Simulation summary

| compound | symmetry | functional | spin splitting between the valence band edges [eV] | opposite-spin conduction band edge above the CBM [eV] |
|---|---|---|---|---|
| AgP$_2$F$_{12}$ | P-1 | r²SCAN+rVV10 | 0.14 | 5.29 |
| PaOI$_2$ | R3m | r²SCAN+rVV10 | 1.30 | 0.21 |
| RhCaF$_6$ | R-3 | r²SCAN | 0.34 | 2.34 |
| VCrKBr$_6$ | P-31c | r²SCAN+U+rVV10 | 1.54 | 1.64 |
| CsRb2RuF6 | Pmmn | r²SCAN | 0.42 | 1.55 |
| Np$_3$NiK$_2$O$_{12}$ | P-1 | r²SCAN+U | 0.01 | 0.02 |
| C$_{12}$H$_{12}$Cl$_2$CuN$_2$O$_{10}$ | P-1 | r²SCAN+rVV10 | 0.13 | 0.78 |
| NbCs$_2$Te$_3$ | Cmcm | r²SCAN+rVV10 | 0.50 | 0.09 |
| CsV$_3$[BP$_2$O$_8$(OH)$_2$]$_2$·2H$_2$O | C2/m | r²SCAN+U | 1.92 | 1.28 |
| RuNiAgF$_6$ | P-31c | r²SCAN+U | 0.30 | 1.38 |
| YbP5O14 | C2/c | r²SCAN | 0.19 | 4.94 |
| PuCe$_2$N$_4$ | Pbam | r²SCAN | 1.01 | 0.13 |
| V$_2$Mn$_3$O$_8$ | I-4 | r²SCAN+U | 0.31 | 0.11 |
| K2BaUI8 | P2/m | r²SCAN+U | 0.01 | 1.18 |
| MnMgI$_4$ | R-3m | r²SCAN+U+rVV10 | 0.43 | 0.40 |
| Mn$_3$NiY$_4$O$_{12}$ | P-1 | r²SCAN+U | 1.78 | 1.28 |